DFT results

DFT (r2SCAN) run on Cd6 Se1 Te5 (space group R3, no. 146) (remark: without LO-TO splitting) finished: highest zone-center phonon = 166 cm-1
Stillinger-Weber (force field) run on CdZn4S3Te2 (space group R3m), at 4 GPa (remark: without LO-TO splitting) finished: highest zone-center phonon = 460 cm-1
AM05 run on AgSbS (space group C2/m), at 3 GPa (remark: without LO-TO splitting) finished: highest zone-center phonon = 263 cm-1
PET-OMat-S (machine-learned potential) run on Fe1 Ni1 Pt2 (space group P4/mmm, no. 123) (remark: without LO-TO splitting) finished: highest zone-center phonon = 221 cm-1
DFT (r2SCAN) run on Ag1 F6 Pb1 (space group P-1, no. 2) (remark: doubtful: it relaxed to a cell whose proportions differ from the given one's by over 8%; without LO-TO splitting) finished: highest zone-center phonon = 523 cm-1
DFT (r2SCAN) run on Mo1 Nb5 (space group Cmmm, no. 65), under uniaxial strain of -1.2% in the [010] direction (remark: without LO-TO splitting) finished: highest zone-center phonon = 232 cm-1
DFT (LDA) run on Pt3Al (space group Pm-3m), -2.25% uniaxial strain along [111] (remark: without LO-TO splitting) finished: highest zone-center phonon = 244 cm-1
DFT (PBEsol) run on strontium disilicide (SrSi2) (space group P63/mmc, no. 194) (remark: without LO-TO splitting) finished: highest zone-center phonon = 433 cm-1
DFT (PBEsol) run on Bi1 Li1 Sr1 (space group P63/mmc, no. 194) (remark: without LO-TO splitting) finished: highest zone-center phonon = 352 cm-1
PET-OMAD-S (machine-learned potential) run on I5 In4 Rb1 (space group I4/m, no. 87), (001) plane strained biaxially by +1.5% (remark: without LO-TO splitting) finished: highest zone-center phonon = 116 cm-1
DFT (LDA) run on Br1 I2 Sc1 (space group C2/m, no. 12) (remark: without LO-TO splitting) finished: highest zone-center phonon = 268 cm-1
DFT (r2SCAN) run on Si2 Ta1 W2 Zr1 (space group Fmm2, no. 42) (remark: without LO-TO splitting) finished: highest zone-center phonon = 464 cm-1
PET-OMat-S (machine-learned potential) run on Al2 Gd1 Zn2 (space group I4/mmm, no. 139) (remark: without LO-TO splitting) finished: highest zone-center phonon = 283 cm-1
hybrid DFT (HSE06) run on barium hexafluorosilicate (BaSiF6) (space group R-3m, no. 166) (remark: without LO-TO splitting) finished: highest zone-center phonon = 720 cm-1
DFT (r2SCAN) run on F4 O2 Rb2 Te1 (space group I4/m, no. 87), under uniaxial strain of -1.6% in the [001] direction (remark: without LO-TO splitting) finished: highest zone-center phonon = 835 cm-1
DFT (r2SCAN) run on Se1 Ti3 (space group Cmcm, no. 63), same cell size and shape as Ti3S (remark: without LO-TO splitting) finished: highest zone-center phonon = 354 cm-1